Computed values

Q: What does LDA give for VAl [Pmma] (remark: doubtful: it includes the strain energy of another functional's geometry)?
A: The enthalpy of formation is -0.20 eV atom⁻¹.

Task: estimate the HSE06 result for MgHgS2 [P3m1].
Answer: enthalpy of formation -0.90 eV atom⁻¹